First-principles data

Within GLLB-SC, layered hexagonal MoMgN2 is found to have a calculated E_gap of 1.16 eV.
Within DFT (PBEsol), orthorhombic TiAu2BaTe4 in I222 is found to have a calculated E_gap of 0.30 eV.
trigonal ordered Ta1.5Nb0.5N in P3m1 was studied in DFT (PBEsol), where its calculated E_gap equals 0.00 eV.
Within HSE06 hybrid DFT, CsBrF2 in Pnnm (at 8 GPa) is found to have a calculated E_gap of 4.91 eV.
Within HSE06+D3(BJ), CdI2-type silicon disulfide is found to have a calculated E_gap of 2.24 eV.
Within GAM, trigonal Al2Nb3Ti3C4 in P3m1 is found to have a calculated E_gap of 0.00 eV.
Within WC, orthorhombic Ta2AlLuO8 in Cmmm (lattice fixed to that of ScAlTa2O8) is found to have a calculated E_gap of 2.32 eV.
tetragonal GaIn2SbAs2 in I-4m2 was studied in TASK, where its calculated E_gap equals 0.33 eV.
Within HSE06 hybrid DFT, rhombohedral Al6InN7 in R3m (+0.5% uniaxial strain parallel to [0001]) is found to have a calculated E_gap of 2.47 eV.
cubic MgLiAs in F-43m was studied in DFT-LDA, where its calculated E_gap equals 1.25 eV.
tetragonal SnMgK2S4 in I-42m was studied in DD-PBE0, where its calculated E_gap equals 4.26 eV.
NiRhF6 in R-3 (+2.4% biaxial strain in the (0001) plane) was studied in HSE06 hybrid DFT, where its calculated E_gap equals 2.05 eV.
rhombohedral Sc2S2Te in R3m was studied in vdW-DF2, where its calculated E_gap equals 0.43 eV.
cubic InVF3 in Pm-3m ((111) biaxial strain, ε = -2%) was studied in DFT (PBEsol), where its calculated E_gap equals 0.21 eV.
Pb2TeBr2 in C2/m was studied in r2SCAN+rVV10, where its calculated E_gap equals 1.98 eV.
rhombohedral NaTe in R3m was studied in evGW0@r2SCAN, where its calculated E_gap equals 1.72 eV.
trigonal Al2BPAs2 in P3m1 was studied in HSE12s, where its calculated E_gap equals 1.09 eV.
In the lab, unstrained SiC (15R, R3m) shows a band gap of 3.02 eV (0 K). 15R-silicon carbide ((11-20) biaxial strain, ε = +1.6%) was studied in DD-PBE0, where its calculated E_gap equals 2.75 eV.
trigonal Ge3Si2C in P3m1 was studied in SCAN, where its calculated E_gap equals 0.00 eV.
Within WC, tetragonal Zr3Te in P4/mmm is found to have a calculated E_gap of 0.00 eV.
Within HSE06 hybrid DFT, LaScIn4 in P6/mmm is found to have a calculated E_gap of 0.00 eV.
Within HSE06 hybrid DFT, monoclinic ordered CaSn0.5Ge0.5Se2 in P2/m (-2.25% biaxial (001) strain at constant perpendicular cell length) is found to have a calculated E_gap of 1.50 eV.
HfCu3Se4 in P-43m was studied in DFT (PBEsol), where its calculated E_gap equals 0.00 eV.
tetragonal SnIn2CuSr in I4mm was studied in HSE06 hybrid DFT, where its calculated E_gap equals 0.00 eV.
Within rSCAN, Mg2PtPd in I4/mmm is found to have a calculated E_gap of 0.00 eV.
monoclinic Hg2SnTeSSe in P21 was studied in CAM-B3LYP, where its calculated E_gap equals 3.92 eV.
Within HSE06 hybrid DFT, orthorhombic Al4Ni2IrRh in Pmm2 is found to have a calculated E_gap of 0.00 eV.
Experimentally, unstrained AgLa (Pm-3m) has a band gap of 0 eV (a metal, no gap). Within r2SCAN meta-GGA, cubic AgLa in Pm-3m (lattice fixed to that of LaIn) is found to have a calculated E_gap of 0.00 eV.
cubic TiNH in F-43m ([001]–[110] shear strain: +1.5%) was studied in HSE03, where its calculated E_gap equals 1.07 eV.
Within evGW0@r2SCAN, cubic ordered K0.5Li1.5O in Pn-3m is found to have a calculated E_gap of 4.44 eV.
cubic ZrBa2GeO6 in Fm-3m (lattice fixed to that of Ba2ZrSnO6) was studied in DFT (PBEsol), where its calculated E_gap equals 2.87 eV.
Within WC, hexagonal ordered Mg0.5Cd1.5Pd in P6/mmm (lattice fixed to that of MgPd2Zn3) is found to have a calculated E_gap of 0.00 eV.